Ni_i in a-SiBCN:H (8% H), charge state 0, ground-state site in each structural model, averaged over models / PBEsol on r²SCAN geometries (remark: not checked against measurements; the glass is a bond-switching model; the guest binds to a flaw of the glass in some cells; the glass settled further in some cells) / solution energy relative to bulk Ni: 0.25 eV / E_sol vs. isolated Ni atom: -5.21 eV
gas-phase ligand exchange between Pt(CH3)2(CO)2 and AlH3 to form PtH(CH3)(CO)2 and AlH2(CH3) / r²SCAN-D4//ωB97X-D3(BJ) (remark: not checked against measurements) / enthalpy of reaction at 298 K: -46.4 kJ mol⁻¹
cleavage of the Si-N bond in Si(NHSiH3)2F-NHSiH3 (Si3N4 cluster model) by aqueous HF in the presence of H3PO4, with 3 extra water molecules treated explicitly, 1 mol L⁻¹ preassembled etchant, via an associative pathway / r²SCAN-D4/SMD//B3LYP-D4 (remark: this method missed its lab check) / relative Gibbs energy of TS2 (hydrogen transfer, 25 °C, separated reactants as zero): -9.9 kJ mol⁻¹
α-cristobalite SiO2(101) with 4.9 NH2 per nm², O atom (bonded to N and Si of the surface) of reacted atomic O (turned into H2NO (with NH2 from the slab, on Si)), coverage 0.61 per nm² / r²SCAN+rVV10 (remark: one of several forms of this termination; the surface is metastable, as it has a lower form; other products may be lower) / O(adsorbate)-N(surface) bond distance: 1.45 Å / O(adsorbate)-Si(surface) bond distance: 1.64 Å / perpendicular height above the outermost heavy atom of the adsorbate-free substrate: 0.1 Å
polar orthorhombic (Pca21) HfO2 with Mg on 3.12% of the cation sites and compensating vacancies on 1.56% of the O sites, +2% biaxial strain relative to the polar phase's (001) plane, lowest-energy orientation for this phase, one Hf31MgO63 SQS cell / r2SCAN (remark: not checked against measurements) / shortest axis of the pseudocubic unit cell: 4.978 Å / middle pseudocubic lattice parameter: 5.128 Å / long-axis lattice parameter of the pseudocubic cell: 5.344 Å
bare (010) β-Ga2O3, O atom (bonded to C; O-C 1.14 Å; one of 3 alike) of intact adsorbed Mo(CO)6, surface coverage 0.73 nm⁻² / HSE06 ΔSCF on r²SCAN+rVV10 geometries (remark: not checked against measurements; the surface is metastable, as it has a lower form) / shift in O 1s binding energy from O bonded to C in gaseous hexacarbonylmolybdenum: -0.10 eV
amorphous oxide of Ga and Zn in the atomic ratio 1:5, Zn atom (bonded to 4 O; 3.48 Å from the defect) at interstitial H (charge -1; as H on metal; nearest metals Zn at 1.6 Å, Zn at 1.7 Å, Zn at 3.1 Å, Zn at 3.5 Å and Ga at 3.5 Å) / LAK on r²SCAN geometries (remark: such values missed their lab check; a learned potential made the glass; usually not the lowest form at this charge; includes a lasting rearrangement of the glass) / C_Q (e²qQ/h) of ⁶⁷Zn: 29.2 MHz
intermediate species in the vapor-phase ligand exchange of SnCl2 with Ga(CH3)3 producing Sn(CH3)Cl and Ga(CH3)2Cl, singlet spin state, old bonds retained alongside the new / ωB97X-D3(BJ) / S − S(separated reactants) at 298 K and 1 bar: -170.3 J/(mol K) / sum of Hirshfeld charges on the atoms of the first reactant: 0.00 e
gaseous TaO2, name: tantalum dioxide / binary-encounter-Bethe (BEB) theory on G0W0 levels//ωB97X-D3(BJ) (remark: not checked against measurements) / kiz (Maxwellian, Te = 2 eV): 3e-16 m³/s / kiz (Maxwellian, Te = 3 eV): 2.2e-15 m³/s / kiz (Maxwellian, Te = 5 eV): 1.3e-14 m³/s / kiz (Maxwellian, Te = 10 eV): 6.2e-14 m³/s
Si0.5Ge0.5(100)-(2×1), with one Cl on each dimer atom, etch step (*Ge)(*Si)GeCl2 + H(g) → (*Ge)GeHCl2 + *Si• (H• breaking the Ge-Si back bond, from the Ge side; once the site has reacted with 1 Cl2), at a site with one Ge that starts bonded to Cl at 2.18, Cl at 2.27, Si at 2.44 and Ge at 2.52 Å, whose 2.44 Å bond breaks, 1.22 nm² cell / transition-state theory on rev-vdW-DF2//r²SCAN+rVV10 (remark: r2SCAN+rVV10 missed its lab check on barriers; a lower path may exist; for an etchant aimed at that atom, though a free one may go elsewhere; includes the strain of a crowded layer; one random arrangement of the alloy; semilocal DFT tends to lower or remove radicals' barriers) / base-10 logarithm of the reaction rate in s⁻¹ per unoccupied site, starting from the gaseous reactant at 1 Torr and 25 °C: 5.2 / base-10 logarithm of the reaction rate in s⁻¹ per unoccupied site, starting from the gaseous reactant at 1 Torr and 250 °C: 5.3 / base-10 logarithm of the reaction rate in s⁻¹ per unoccupied site, starting from the gaseous reactant at 1 Torr and 600 °C: 5.4
amorphous multicomponent oxide with In, Ga and Zn cations in a mole ratio of 4:1:1, O atom (bonded to 2 In and 1 Ga at 1.82 to 2.14 Å), no defects, quench #5 / HSE06 on r²SCAN geometries (remark: such values missed their lab check; a learned potential made the glass; the sign means little, as η is near 1) / ¹⁷O quadrupole coupling constant (C_Q): 4.86 MHz
bcc W Σ9 (114)[1-10] symmetrical tilt grain boundary containing O, 1.17 solutes per nm² of boundary / PBEsol (remark: the same calculation in r2SCAN missed its lab check) / most negative segregation energy among the sites, from the most stable site in bulk W (negative = attractive): -2.97 eV
Ga7AlAs8 (space group F-43m), W on Al's site, an ordered alloy / DD-RSH-CAM (remark: spin-orbit coupling matters here, and is left out; less sure for a partly filled d or f shell) / E(0/+) - E_VBM: 0.95 eV / E_CBM - E(0/+): 0.76 eV / E(-/0) - E_VBM: 1.49 eV / E_CBM - E(-/0): 0.22 eV
formation of the [Ba(C3H2O4)(OH)(H2O)5]⁻ anion by H⁺ release from aqueous [Ba(C3H2O4)(H2O)6], ligand, in any protonation state: malonate / ωB97M-V/SMD//B3LYP-D4 with 12 explicit outer waters (remark: this method missed its lab check; the method's mean absolute error on like measurements is 1.6 log units; a species may have a lower form) / pK_a at 25 °C: 13.3 / ΔrG⦵(25 °C): 76.0 kJ mol⁻¹
wurtzite AlN (space group P63mc), Ge on Al's site next to S on N's site, in its lowest form at each charge / r2SCAN (remark: not checked against measurements) / P_min (q = 0), lowest principal value of the elastic dipole tensor Pij (P > 0 for expansion): 20.3 eV / second-largest principal component of the elastic dipole tensor for charge state 0 (positive if the defect expands the lattice): 22.3 eV / elastic dipole tensor, max. principal value (q = 0, > 0 for expansion): 27.0 eV
the reaction iPr-amd* + HCOOH* → HiPr-amd* + HCOO* on Co(0001), HiPr-amd: N,N'-diisopropylacetamidine, iPr-amd: N,N'-diisopropylacetamidinate / optB88-vdW//rev-vdW-DF2 (remark: the same calculation in rev-vdW-DF2 missed its lab check) / activation energy relative to the separately adsorbed reactants: 0.35 eV
wurtzite GaN (space group P63mc), Fe on Ga's site next to S on N's site, charge +1, spin 5/2, about C3v symmetry, nucleus: N with 4 Ga at 1.96 to 1.98 Å, 2.79 Å from the atom with the most spin / HSE06 / nitrogen-14 hyperfine interaction tensor eigenvalue closest to zero: 0.95 MHz / principal component of A(¹⁴N) with the second-largest magnitude: 0.95 MHz / ¹⁴N HFC tensor principal value of greatest magnitude: 2.23 MHz / core polarisation term of the ¹⁴N isotropic HFCC: -0.24 MHz
Bi_5/InP(110) (clean surface), putative global minimum, unreacted with the surface / rev-vdW-DF2 (remark: the same calculation in r2SCAN+rVV10 missed its lab check; may include a change of the surface itself) / energy gain per atom on clustering of isolated adatoms (positive if clustering is favourable): 0.66 eV / binding energy of one atom to the rest of the adsorbed cluster, relative to an isolated adatom (positive if bound): 0.39 eV / mean adsorption energy per atom relative to free atoms (positive = exothermic): 2.77 eV / E_frag (3 + 2 atoms, fragments adsorbed): 1.48 eV
amorphous multicomponent oxide with In, Ga and Zn cations in a mole ratio of 2:1:3, Zn atom (neighbours O at 1.98, 1.98 and 2.00 Å; H at 1.62 Å; nearest metal Zn at 2.71 Å; 1.62 Å from the defect) at an O vacancy with one H 2.9 Å away (charge 0; as H on metal; the missing O was bonded to 3 In; the metals nearest to the vacant site are In at 2.1 Å, In at 2.5 Å, In at 2.6 Å, Ga at 2.7 Å and Ga at 3.1 Å) / HSE06 on r²SCAN geometries (remark: a learned potential made the glass; the structure isn't a minimum in HSE06; it may ionize in a larger cell; this form is never the stable one in HSE06) / s-channel spin population in the atom's projector augmented-wave sphere: 0.002 electrons / spin-up minus spin-down p occupancy of the atom's PAW sphere: 0.004 electrons / d contribution to the atomic spin moment inside the PAW sphere: 0.001 electrons
amorphous Al2O3 with 7.2 OH/nm², band of the bend of OH bonded to two Al (the 2nd highest in wavenumber of 3 such; one mode per cell) at the reacting site before the step O-H* + HfCl4 → O-HfCl3* + HCl, cell covering 1.1 square nanometres / PBEsol (remark: not checked against measurements; one small patch, and a learned potential made the glass; other bonds also changed, which the equation doesn't show) / infrared band strength per cell for out-of-plane polarisation: 38 km/mol
amorphous oxide of Ga and Zn in the atomic ratio 1:1, O atom (of those within 4 Å) whose 1s level changes most at an O vacancy (charge +2) / HSE06 ΔSCF on r²SCAN geometries (remark: not checked against measurements; a learned potential made the glass; most sites include a lasting rearrangement of the glass) / 1σ width of the O 1s core-level shift (CLS) distribution for 36 sites: 0.61 eV
gaseous Ni(NH3), name: amminenickel / binary-encounter-Bethe (BEB) theory on G0W0 levels//ωB97X-D3(BJ) (remark: not checked against measurements; a ground state's spin is unsure; spin-contaminated) / kiz (Maxwellian, Te = 2 eV): 2.6e-15 m³/s / kiz (Maxwellian, Te = 3 eV): 9.4e-15 m³/s / kiz (Maxwellian, Te = 5 eV): 3.1e-14 m³/s / kiz (Maxwellian, Te = 10 eV): 9.7e-14 m³/s
oxygen interstitial near the interface between orthorhombic Hf0.5Zr0.5O2(100) and amorphous SiO2, 0.4 Å into the orthorhombic Hf0.5Zr0.5O2 from interface 1, bonded to 1 Hf + 2 O at charge +2, bonded to 1 Hf + 1 Si + 1 Zr at charge -2 / HSE06 (remark: one site in one model; the defect moves or rebonds away from this site; this method missed its lab check) / a_iso (17O, atom with the most spin, q = -1): -43.3 MHz
the gas-phase silylation Ru(C2H5)Cp(CO)2 + SiH2Cl2 → Ru(SiHCl2)Cp(CO)2 + C2H6 / transition-state theory with Eckart tunneling on r²SCAN-D4//ωB97X-D3(BJ) (remark: not checked against measurements; part of the path wasn't followed, so the barrier may be higher; a lower saddle may exist) / log10(k∞/cm³ molecule⁻¹ s⁻¹) at 100 °C: -37.3 / log10(k∞/cm³ molecule⁻¹ s⁻¹) at 200 °C: -32.7 / log10(k∞/cm³ molecule⁻¹ s⁻¹) at 300 °C: -29.7 / log10(k∞/cm³ molecule⁻¹ s⁻¹) at 400 °C: -27.5
Ge(100)-(2×1):H with one H per dimer atom, etch step (*Ge)2(*GeH)GeF + HF(g) + H2O(g) → (*Ge)2GeF2 + *GeH2 + H2O(g) (HF breaking the Ge-Ge dimer bond, with H2O as the proton's relay), computational cell spanning 1.28 nm² in the surface plane / r²SCAN+rVV10 (remark: this method missed its lab check on barriers) / activation barrier relative to the adsorbed reactants: 1.36 eV
orthorhombic Hf0.5Zr0.5O2 sandwiched between two TiN(111) electrodes with 5.6 extra O/nm², O atom (bonded to 1 Ti at 1.91 Å and 2 Zr at 2.01 to 2.13 Å; 2.5 Å from the defect's centre; 1.9 Å into the orthorhombic Hf0.5Zr0.5O2 from the electrode's outer plane that the polarization points away from) at interstitial O (1.5 Å into the orthorhombic Hf0.5Zr0.5O2 from the electrode's outer plane that the polarization points away from) in a stack / LAK ΔSCF on r²SCAN geometries (remark: atoms' shifts narrowly missed their lab check; one small model of the interface; the oxide has a head-to-head domain wall; includes a wider rearrangement of the stack; atoms move off their sites; the oxide's binding energies are probably too high) / O 1s XPS peak position in binding energy (EF = 0, calibrated to one measured peak): 530.13 eV
wurtzite zinc(II) oxide, N-on-O substitution next to a Zn-site vacancy (NO–VZn), spin magnetic moments of 1 and 2 μB in charge states 0 and -1, respectively, metastable in charge state 0 / HISS (remark: one charge is never the lowest (negative U); may be a broken-symmetry spin state; from an extrapolated curve; such barriers missed their lab check, and real ones can be far lower) / classical electron capture barrier at charge 0 from the configuration coordinate diagram: 0.26 eV / classical hole capture barrier at charge -1 from the configuration coordinate diagram: 0.04 eV
gaseous Co(EtCp)2, name: bis(ethylcyclopentadienyl)cobalt / binary-encounter-Bethe (BEB) theory on G0W0 levels//ωB97X-D3(BJ) (remark: not checked against measurements) / total electron impact ionisation cross-section at 8 eV: 0.346 Å² / total electron impact ionisation cross-section at 10 eV: 1.58 Å² / total electron impact ionisation cross-section at 12 eV: 3.12 Å² / total electron impact ionisation cross-section at 15 eV: 7.32 Å² / total electron impact ionisation cross-section at 20 eV: 15.7 Å² / total electron impact ionisation cross-section at 30 eV: 28.1 Å²
reaction Ru(C6H6)(chd)* + O* → Ru(cyclo[CCHCHCHCHCH])(chd)* + OH* on Ru(0001) precovered with 7.5 O per nm², 1.59 nm² cell, chd: 1,3-cyclohexadiene / rev-vdW-DF2 (remark: a lower path, on which other bonds change too, may exist) / C–H distance in the transition state, breaking bond: 1.40 Å / H–O distance in the transition state, forming bond: 1.29 Å / magnitude of the imaginary vibrational wavenumber at the saddle point, slab kept rigid: 1445 cm⁻¹ / q_ads(TS), net Bader charge: -0.37 e / zero-point energy contribution to the forward activation barrier: -0.12 eV
Mo(110)/a-Al2O3/Mo(110) stack with 6.2 extra O atoms per nm², Mo atom (bonded to 1 H at 1.89 Å and 8 Mo at 2.62 to 3.19 Å; bonded to the added H; in the electrode's outer plane) at H on O's site (1.0 Å outside the electrode's outer plane) in a stack / r²SCAN ΔSCF (remark: atoms' shifts narrowly missed their lab check; one small model of the interface; the stack has a lower, rebuilt form) / ΔBE (Mo 3d, same atom, with defect minus without): -0.12 eV
planar-constrained hexagonal h-AlN with 8.33% of the cations replaced by Ca and 8.33% by Ti, εxx = εyy = -2% referred to the wurtzite phase's (0001) plane, one SQS realization, Al40Ca4Ti4N48 / r²SCAN+rVV10 (remark: not checked against measurements) / ΔE vs. wurtzite film: 525.7 meV per formula unit
an O vacancy with added F near the interface of amorphous HfO2 on amorphous Al2O3, 0.1 Å into the amorphous Al2O3 from interface 1 / r2SCAN (remark: one site in one model; includes a wider rearrangement of the stack; not checked against measurements) / binding energy Eb referenced to an isolated F atom, positive for a bound state, for the Fermi level at the conduction band minimum of amorphous HfO2: 5.77 eV